| compound | case | functional | remark | ¹¹⁵In quadrupole coupling C_Q (eQV_zz/h) [MHz] | electric-field-gradient (EFG) asymmetry η |
|---|---|---|---|---|---|
| amorphous mixed oxide of indium, gallium and zinc in the atomic proportions 3:2:1 | In atom (bonded to 5 O; 3.67 Å from the defect) at interstitial H (charge +1; as a hydroxyl; nearest metals In at 2.5 Å, Zn at 2.5 Å, Zn at 2.8 Å, In at 2.9 Å and In at 3.0 Å) | DFT (r2SCAN) | such values missed their lab check, which had only other elements; a learned potential made the glass | -230 | 0.79 |
| amorphous indium-gallium oxide (3:1 In:Ga) | In atom (bonded to 4 O; to 5 O without the defect; 2.17 Å from the defect) at an O vacancy with one H 2.3 Å away (charge -1; as H on metal; the missing O was bonded to 4 In; the metals nearest to the vacant site are Ga at 1.6 Å, In at 2.2 Å, In at 2.3 Å, In at 2.6 Å and In at 3.7 Å) | DFT (r2SCAN) | such values missed their lab check, which had only other elements; a learned potential made the glass; it may ionize in a larger cell; metals trap two of the electrons, and in HSE06 such forms are almost never as stable as charge +1 | 327 | 0.24 |